Computed values

[r2SCAN+D3(BJ)] InAlS3 (Cmc21), sheet, 1 layer: theoretical smallest direct gap = 2.806 eV
[hybrid DFT (HSE06)] rhombohedral Sc2CSe(11-20) surface (R3m), 5.6 Å thin film: theoretical smallest direct gap = 1.610 eV
[HISS+SOC] Ga2AlSb3 (P63mc), (10-10) surface, 3.7 Å film: theoretical smallest direct gap = 2.134 eV
[DFT-PBEsol] rhombohedral Ga3AlN2P2(11-20) surface (R3m), 5.3 Å thin film: theoretical smallest direct gap = 0.720 eV
[hybrid DFT (HSE06)] rhombohedral Sr2BiI(11-20) surface (R-3m), 7.3 Å thin film: theoretical smallest direct gap = 0.785 eV
[DFT (LDA)] monoclinic InGaBP3(010) surface (Cm), 3.7 Å thin film: theoretical smallest direct gap = 1.761 eV
[r2SCAN+D3(BJ)] monoclinic Hf2ZrS4Se2 (C2): theoretical smallest direct gap = 1.669 eV
[HSE12s] orthorhombic Hg3Zn2Te5 (Imm2): theoretical smallest direct gap = 0.774 eV